formula	system	method	¹⁴N HFC principal value Aii (lowest in magnitude) [MHz]	nitrogen-14 hyperfine interaction tensor eigenvalue with the middle absolute value [MHz]	largest-magnitude principal value of the ¹⁴N hyperfine tensor [MHz]	part of the ¹⁴N hyperfine constant a_iso due to core-electron spin polarization [MHz]
w-aluminium nitride	calcium incorporated on the aluminum sublattice, charge 0, spin 1/2, about Cs symmetry, nucleus: N with 3 Al at 1.90 to 1.94 Å and 1 Ca at 2.22 Å, with the most spin	DFT-HSE06	-12.3	-12.3	94.5	-35.4